First-principles data

crystal  space group  functional  result
(311)-oriented Au₂CuZr surface  Fm-3m, no. 225  DFT-r2SCAN  E_vac − E_F 4.0 eV
ScGa5(BO3)6  P-3  DFT-r2SCAN  ΔE_f -2.5 eV/atom
HfO2: polar orthorhombic HfO2 with 1 O and 2 Ti added, and 2 Hf removed, in charge state −2, structure 93fdd1  -  Ours   (PBEsol)  energy change from the start -0.32 eV
+1.5% strained F–Si(CH₂)–CH₂–Si–Cl dimer structure  -  DFT-PBE  destabilization energy from strain and crowding 1.62 eV per dimer; ionization energy 5.35 eV